Simulation summary

α-cristobalite SiO2(101) with 4.9 single silanols per nm², N atom (in a molecule with no bond to the surface; bonded to 2 H and Si; accepting an H bond from O, donating an H bond to O) of intact adsorbed SiMe3(NH2), coverage 0.61 per nm²
functional: r²SCAN on r²SCAN+rVV10 geometries
Bader effective charge of nitrogen in the ground state: -1.58 e
q_Bader(N) with the core hole (hole charge included): -1.37 e
increase in the adsorbate's Bader electron population with the core hole (an overestimate of the charge transfer): 0.13

amorphous In-Ga-Zn-O (In:Ga:Zn = 4:1:1), Ga atom (bonded to 4 O at 1.79 to 1.96 Å), no defects, quench #7
functional: HSE06 on r²SCAN geometries
remark: such values missed their lab check; a learned potential made the glass
quadrupole interaction constant C_Q of the ⁷¹Ga nucleus: -34.6 MHz

ZnO in the P63mc structure containing 5.9×10²⁰ phosphorus impurities per cubic centimeter on 1.39% of the zinc lattice positions, periodic doping, neutral charge state, lattice vectors held at pristine r2SCAN values, 3m symmetry at the dopant, SOC off
functional: TASK on r²SCAN geometries
remark: not checked against measurements
Ω_cell × rms electron–dopant matrix element Mkk′ for k and k′ 0.40 Å⁻¹ apart at 0.54 eV from the band edge: 190 eV Å³

monoclinic HfO2 (P21/c), Se-on-O substitution (Se_{O}), charge +1, spin 1/2, on the O site with 3 Hf at a mean 2.08 Å, about C1 symmetry, nucleus: Hf with 6 O at 2.04 to 2.27 Å and 1 Se at 2.52 Å, 2.52 Å from the atom with the most spin
functional: DD-PBE0 on HSE06 geometries
remark: this charge is never the stable one; the isotropic part lacks core polarization
A_iso(¹⁷⁷Hf): 25.3 MHz
¹⁷⁷Hf anisotropic hyperfine parameter b (A∥ = a + 2b): 4.95 MHz

cubic SrTiO3 (Pm-3m) doped with Zr on 6.25% of the Ti sites (1.0×10²¹ cm⁻³), periodically repeated neutral dopants, lattice constants fixed at the undoped r2SCAN values, no SOC
functional: r2SCAN
remark: not checked against measurements; forms that distort the whole host were lower
dopant-induced shift of the lowest CBM sublevel: 0.039 eV
fraction of conduction-band-edge spectral weight in the lowest of the split levels: 88 %
doping-induced energy shift of the second level from the bottom of the split CB edge manifold: 0.261 eV
spectral weight of the second-lowest level formed by splitting of the conduction band edge Ec: 11 %

PtAl (P213), freestanding (100) thin film (t = 3.9 nm), at 300 K, transport along the better-conducting in-plane <100> axis, 32 atomic layers thick, two Al/Pt surfaces each cut 0.92 Å above the adjacent Al/Pt layer
functional: r2SCAN
remark: not checked against measurements
ballistic conductance per unit width: 8.67 G₀/nm
specific ballistic conductance Gb/A: 0.172 ×10¹⁵ S/m²
ballistic conductance per unit area relative to bulk: 0.851
bulk-normalized conductivity (CRTA, same τ as bulk): 0.778

W (Im-3m), Pd randomly substituted for W, concentration of 12.0 per 100 host sites
functional: PBEsol
d_min(Pd–Pd): 2.72 Å
shortest Pd–W distance: 2.65 Å
d_min(W–W): 2.60 Å

Y at the fcc Cu Σ9 (221)[1-10] symmetric tilt GB, solute coverage of one atom per 0.77 nm²
functional: PBEsol
remark: only its sign in r2SCAN was checked against measurements
effect of solute on work of separation, per solute atom, Rice-Wang (positive = cohesion-enhancing, negative = embrittling), without solute rearrangement to other surface sites: -0.27 eV

clean Si(001)-2×1, with its top two layers of Ge, band of the wag of AsH2 bonded to Ge (one mode per cell) at the reacting site after the step AsH3(g) → AsH2* + H* (at the two atoms of one dimer (bare Ge and bare Ge)), 2.4 nm² cell
functional: r²SCAN+rVV10
remark: the product may have lower forms
harmonic vibrational frequency: 589 cm^-1
vibrational wavenumber in the harmonic approximation with hydrogen exchanged for deuterium: 425 cm^-1

gas-phase ligand exchange PtH(MeCp)(CH3)2 + BH3 → PtH2(MeCp)(CH3) + BH2CH3
functional: ωB97X-D3(BJ)
d(Pt–H) of the new bond in the first product: 1.55 Å
Pt-H Mayer BO (bond formed, product 1): 0.87
q_Hirshfeld(Pt) in product 1: 0.34 e
newly formed B–C bond distance in product 2: 1.56 Å
Mayer's bond order for the new boron-carbon bond in the second-listed product: 1.16
Hirshfeld charge at the B center of the second product: 0.18 e

Nb (Im-3m), Re on Nb's site
functional: PBEsol
remark: a doubtful electronic state; this method missed its lab check
relaxation volume ΔV_rel: -3.9 Å³

vitreous HfSiO4, reaction Si-O + NH3 → Si-NH2 + H-O of one molecule with one Si-O bond, one scissile bond (1.59 Å, chosen for a low TS), attacked Si center bound to 4 O, leaving-group O to 1 Si and 1 Hf at 117° to the scissile bond
functional: transition-state theory on r²SCAN+rVV10
remark: not checked against measurements; a learned potential made the glass; other bonds change too; the search is unsure in glasses with a metal; includes the molecule's move from another atom, where it may react more easily; the attacked bond doesn't fully break; no tunnelling or back reaction
log10 of the rate constant in s⁻¹ from the pre-reaction complex at 400 °C: 0.5
log10 of the rate constant in s⁻¹ from the pre-reaction complex at 900 °C: 5.7

the aqueous cleavage of the Si-O bond of Si(CH3)2(OH)-OSi(OH)3 (a cluster model of a low-k organosilicate) by F⁻, 3 further explicit waters, etchant at 1 mol/L, associative path
functional: PBE0-D3(BJ)/SMD//B3LYP-D4
remark: this method missed its lab check
free energy of the pre-reaction complex with respect to the isolated reactants at 25 °C: -2.8 kJ mol⁻¹
free energy of the adduct intermediate relative to the isolated reactants at 25 °C: 55.2 kJ mol⁻¹
ΔG(isolated reactants → transition state 2) for cleavage of the Si–O bond at 25 °C: 76.2 kJ mol⁻¹
Gibbs energy ΔG of the post-reactive complex relative to the reactants at infinite separation (25 °C): 25.6 kJ mol⁻¹

a-Si3N4 with 4.3 NH2/nm² and 4.3 NH/nm², etch step (*N)2(*NH)SiF + HF(g) → (*N)(*NH)SiF2 + *NH (HF breaking the Si-N back bond (to *N)), fourfold-coordinated Si, initially 1.61 Å from F and 1.70/1.78/1.82 Å from its N neighbors, 1.78 Å bond dissociates, 1.16 nm² simulation cell
functional: r²SCAN+rVV10
remark: its edge-sharing tetrahedra may be unusually reactive; one patch of a glass that a learned potential made; one site of one small amorphous model; the surface is metastable, as it has a lower form
calculated thin-slab band gap including surface states with the products adsorbed: 3.96 eV

cubic Dy2O3, Ce-on-Dy substitution (Ce_{Dy}), lattice site of multiplicity 8 and Wyckoff letter a, bonded to 6 O, bond lengths averaging 2.28 Å
functional: DD-RSH-CAM
remark: not checked against measurements
ZPL (h⁺ capture at q = 0): 4.21 eV
structural relaxation energy after a defect of charge 0 captures a hole: 1.41 eV
mean phonon energy ħω for hole capture at q = 0: 67 meV
lower bound to the Huang-Rhys S factor for hole capture at a centre in charge state 0: 20.9
classical activation barrier to radiationless hole capture at a centre of charge 0: 1.40 eV
emission peak energy for radiative hole capture in charge state 0: 2.81 eV

3C-SiC, B-on-Si substitution next to a B-on-C substitution (B_{Si}–B_{C}), 3C polytype, charge -1, spin 1/2, about C3v symmetry, nucleus: Si with 4 C at 1.89 to 1.90 Å, 4.66 Å from the atom with the most spin, mean of 3 alike
functional: HSE06
remark: the isotropic part lacks core polarization
A_iso(²⁹Si): -26.5 MHz
axial spin-dipolar term b of the ²⁹Si A-tensor (A∥ = a_iso + 2b): -3.71 MHz

baddeleyite (ZrO2), Nb-on-Zr substitution (Nb_{Zr}), spin state with total moment 1 μB for defect charge 0 and 2 μB for defect charge -1
functional: HISS
remark: from an extrapolated curve; such barriers missed their lab check, and real ones can be far lower
classical barrier for electron capture at charge state 0 (configuration-coordinate diagram): 0.01 eV

TiSi2 (Fddd), freestanding (111) thin film (t = 3.1 nm), 50-atomic-layer slab, Si termination on both sides, each truncated 0.28 Å above the underlying Si layer, current in the [10-1] direction at 300 K, axes chosen so that a < b < c
functional: r2SCAN
remark: not checked against measurements; partly reconstructed from the ideal cut
ballistic conductance per unit width: 17.7 G₀/nm
specific ballistic conductance Gb/A: 0.442 ×10¹⁵ S/m²
ballistic conductance per unit area relative to bulk: 0.758
bulk-normalized conductivity (CRTA, same τ as bulk): 0.503

amorphous indium gallium oxide with an atomic In:Ga ratio of 2:1, O atom (neighbours In at 2.11 Å (which has 5 O), In at 2.12 Å (6 O), In at 2.29 Å (5 O), In at 2.57 Å (6 O); 2.57 Å from the defect) at an O vacancy (charge 0; the missing O was bonded to 3 In; nearest metals In at 1.6 Å, In at 1.9 Å, In at 2.3 Å, In at 3.3 Å and In at 3.5 Å)
functional: HSE06 on r²SCAN geometries
remark: such values missed their lab check; a learned potential made the glass
electric quadrupole coupling constant C_Q of the O-17 nucleus: -3.67 MHz
ηQ: 0.50

lateral Re diffusion within the coincidence-lattice interface of Ir(111) on Ti-terminated TiN(111), commensurate 16:13 interface supercell, rotated 13.9°, TiN strained 0.8%/0.8%
functional: PBEsol
remark: the same calculation in r2SCAN missed its lab check; an idealized interface; metastable, as the host can rebuild around the defect; not relaxed in its magnetic state
Q along [-101] (formation + migration): 5.01 eV
Q along [1-21] (formation + migration): 5.01 eV
change in diffusion activation energy from bulk to boundary (direction of lowest activation energy): -0.44 eV
activation energy of the triple product sδD_gb minus that of bulk diffusion (easiest direction): -0.30 eV

rutile TiO2 supercell (16 formula units) containing 1 oxygen vacancy and 2 La substituting for Ti, lowest in energy of the arrangements tried, relaxed to σij = 0, P1 space group, indexed on the ideal rutile cell with a ≤ b
functional: LDA
remark: the same calculation in r2SCAN+rVV10 missed its lab check; the rutile cell is partly reconstructed; the rutile cell can't hold a distortion that may lower it; the cell is polar, so this may be a frozen ferroelectric's response; undoped rutile TiO2 comes out much too soft
soft-mode frequency along the c axis: 48 cm^-1
relative contribution of the soft mode to the lattice dielectric constant along a: 0.13
b-axis soft-mode contribution normalized to the b-axis ionic dielectric constant: 0.19
soft-mode fraction of the ionic dielectric constant along c: 0.27

CH3C(O)CC(CH3)O* → CH3CCC(CH3)O* + O* on Co/Si-terminated CoSi2(110)
functional: harmonic transition-state theory on RPBE//rev-vdW-DF2
remark: the surface itself rearranges
log10 of the forward rate constant in s⁻¹ at 200 °C: 8.6
log10 of the forward rate constant in s⁻¹ at 300 °C: 9.4
log10 of the forward rate constant in s⁻¹ at 400 °C: 10.0

Ni (Fm-3m), Br–vacancy complex, FM, with equilibrium vacancies, at 1 bar Br2, compound formation neglected
functional: PBEsol on rescaled RPBE geometries
remark: not checked against measurements
common logarithm of the equilibrium Br-to-host atom ratio in solid solution at 100 °C: -33.0
common logarithm of the equilibrium Br-to-host atom ratio in solid solution at 400 °C: -19.9
common logarithm of the equilibrium Br-to-host atom ratio in solid solution at 800 °C: -13.8

Mo(110) (clean), band of the bend of SiH bonded to four Mo (the higher in wavenumber of 2 such; one mode per cell) at the reacting site after the step SiH3* → SiH2* + H* (earlier: SiH4 dissociates at its bond to H), cell area 1.1 nm²
functional: PBEsol
remark: such values missed their lab check in r2SCAN+rVV10; the product may have lower forms
harmonic vibrational frequency: 573 cm^-1

oxygen interstitial (O_i) in amorphous In-Ga oxide with In:Ga = 1:1, where at net charge 0 the defect is a peroxide dumbbell, its two O ends bound to In at 2.26/2.31/2.41 Å and 2.16/2.30 Å respectively
functional: r2SCAN
remark: a learned potential made the glass; not checked against measurements, and a related check on crystals missed; one site in one model
(0/2-) thermodynamic transition level above the valence band edge: 0.49 eV

InN (P63mc) at a doping level of 2.0×10²¹ cm⁻³ (6.25% substitution of N by O), periodically repeated neutral dopants, lattice constants fixed at the undoped r2SCAN values, no SOC
functional: r2SCAN
remark: the same calculation in HSE06 missed its lab check
optical effective mass along the c axis (undoped host, rigid bands, same electron concentration): 0.549 m0
optical effective mass perpendicular to the c axis (undoped host, rigid bands, same electron concentration): 0.590 m0

layered hexagonal (held flat) GaN with Ca on 25% of the cation sites and Sn on 25% of the cation sites, stress-free, one quasi-random Ga24Ca12Sn12N48 cell
functional: LDA
remark: not checked against measurements
E − Ewz: 212.9 meV per formula unit

Ti/Rh(111) (single adatom, B step, triangular microfacet)
functional: r²SCAN+rVV10
remark: the slab's magnetism may be an artefact
adatom energy at the step bottom relative to the terrace: -0.593 eV

polar orthorhombic (Pca21) Hf0.5Zr0.5O2 with Ba on 6.25% of the cation sites and compensating vacancies on 3.12% of the O sites, (001) film at 0% biaxial strain, one quasi-random Hf15Zr15Ba2O62 cell, single domain, axis 1 the long one and 3 along the polarization as counted from fluorite
functional: r2SCAN
remark: not checked against measurements
effective piezoelectric coefficient d33,f of a clamped film along the film normal: -4.28 pm/V

bare Al(111), ordered monolayer of the phosphonic acid C11H25O3P (R-PO(OH)2 → RPO3H* + ½ H2, R = undecyl), 3.63 molecules per nm², 1 per cell
functional: rev-vdW-DF2
remark: not checked against measurements; a thicker slab binds a little more weakly
energy of reaction per attached molecule starting from the unfunctionalised substrate and the gas (negative if downhill): -3.34 eV
areal reaction energy ΔE/A (uncoated surface and gas as reference, ΔE < 0 favorable): -12.1 eV/nm²

aqueous-phase reaction in which H2SO5 oxidizes the Ge-H bond of a Ge(SiH3)3-H cluster used to model SiGe, 3 additional explicit water molecules, 1 M preassociated etchant, single-step oxidation
functional: ωB97M-V/SMD//B3LYP-D4
remark: this method missed its lab check; B3LYP-D4 and ωB97M-V disagree, so the saddle may be misplaced; probably too high, as this functional overestimates saddles with a long O-O bond; ωB97M-V's barriers for Ge and SiGe are far above those from measured etch rates
Δ‡G at 25 °C (greatest increase from the reactants or any preceding local minimum): 125.6 kJ mol⁻¹
per-bond log10 TST rate (rate in s⁻¹) for 1 M preassociated etchant at T = 25 °C: -9.2

amorphous In-Ga-Zn-O (In:Ga:Zn = 3:1:1), In atom (bonded to 6 O; 3.86 Å from the defect) at an O vacancy holding one H (charge +1; as H on metal; the missing O was bonded to 1 In and 2 Ga; nearest metals Ga at 1.9 Å, Ga at 2.2 Å, In at 2.8 Å, In at 3.4 Å and In at 3.5 Å)
functional: HSE06 on r²SCAN geometries
remark: such values missed their lab check, which had only other elements; a learned potential made the glass
QCC C_Q for In-115: -202 MHz